{"compound": "MgAl2Te4", "space_group": "I-4, #82", "method": "r²SCAN+rVV10 with the gap of HSE06, with independent particles", "highest principal long-wave refractive index": 2.55, "energy of the single oscillator that stands for its dispersion [eV]": 5.3}
{"compound": "AlSi4C4N", "space_group": "P3m1, #156", "method": "r²SCAN with the gap of HSE06, with independent particles", "highest principal long-wave refractive index": 2.41, "energy of the single oscillator that stands for its dispersion [eV]": 8.5}
{"compound": "beta-NaFeO2-type LiInS2", "method": "r²SCAN with the gap of HSE06, with independent particles", "highest principal long-wave refractive index": 2.17, "energy of the single oscillator that stands for its dispersion [eV]": 6.6}
{"compound": "AgGaP2Se6", "space_group": "P-31c, #163", "method": "r²SCAN with the gap of HSE06, with independent particles", "highest principal long-wave refractive index": 3.13, "energy of the single oscillator that stands for its dispersion [eV]": 4.3}
{"compound": "LiMg2Be8AlN8", "space_group": "C2/m, #12", "method": "r²SCAN with the gap of HSE06, with independent particles", "highest principal long-wave refractive index": 2.10, "energy of the single oscillator that stands for its dispersion [eV]": 10.6}
{"compound": "In4Al15BAs20", "space_group": "P1, #1", "method": "r²SCAN+rVV10 with the gap of HSE06, with independent particles", "highest principal long-wave refractive index": 2.99, "energy of the single oscillator that stands for its dispersion [eV]": 4.8}
{"compound": "α-quartz SiO2", "space_group": "P3221", "method": "r²SCAN with the gap of HSE06, with independent particles", "highest principal long-wave refractive index": 1.52, "energy of the single oscillator that stands for its dispersion [eV]": 15.3}
{"compound": "BeB10C4", "space_group": "C2, #5", "method": "r²SCAN+rVV10 with the gap of HSE06, with independent particles", "highest principal long-wave refractive index": 2.76, "energy of the single oscillator that stands for its dispersion [eV]": 6.8}
{"compound": "BiMgBeO2(AsO4)", "space_group": "P21/c, #14", "method": "r²SCAN with the gap of HSE06, with independent particles", "highest principal long-wave refractive index": 1.96, "energy of the single oscillator that stands for its dispersion [eV]": 9.4}
{"compound": "SnGeO4", "space_group": "I41/a", "method": "r²SCAN with the gap of HSE06, with independent particles", "highest principal long-wave refractive index": 2.02, "energy of the single oscillator that stands for its dispersion [eV]": 8.9}
{"compound": "ordered Sn0.3Ge0.5Si0.2O2", "space_group": "P2, #3", "method": "r²SCAN with the gap of HSE06, with independent particles", "highest principal long-wave refractive index": 1.93, "energy of the single oscillator that stands for its dispersion [eV]": 11.2}
{"compound": "BiB3O6", "space_group": "P21, #4", "method": "r²SCAN with the gap of HSE06, with independent particles", "highest principal long-wave refractive index": 2.00, "energy of the single oscillator that stands for its dispersion [eV]": 9.9}
{"compound": "eulytite (Bi4Si3O12)", "method": "r²SCAN with the gap of HSE06, with independent particles", "highest principal long-wave refractive index": 1.96, "energy of the single oscillator that stands for its dispersion [eV]": 9.1}
{"compound": "Li2CuBN2", "space_group": "P42/mnm, #136", "method": "r²SCAN+rVV10 with the gap of HSE06, with independent particles", "highest principal long-wave refractive index": 2.29, "energy of the single oscillator that stands for its dispersion [eV]": 6.6}
{"compound": "Y2ZrS5", "space_group": "Pnma, #62", "method": "r²SCAN+rVV10 with the gap of HSE06, with independent particles", "highest principal long-wave refractive index": 2.86, "energy of the single oscillator that stands for its dispersion [eV]": 5.2}
{"compound": "BaB4O7", "space_group": "Pmn21, #31", "method": "r²SCAN with the gap of HSE06, with independent particles", "highest principal long-wave refractive index": 1.74, "energy of the single oscillator that stands for its dispersion [eV]": 15.3}